Compound  Symmetry  Case  Functional  Work function [eV]
hexagonal TmHfN2  P63/mmc  (10-11) face  r2SCAN  2.87
tetragonal Mn3B  P42/n  (100) face  r2SCAN  4.27
orthorhombic YPd5Ag2Hg2  Cmmm  (010) face  r2SCAN  4.28
orthorhombic TaWMoAl  Pmmm  (121) face  r2SCAN  4.16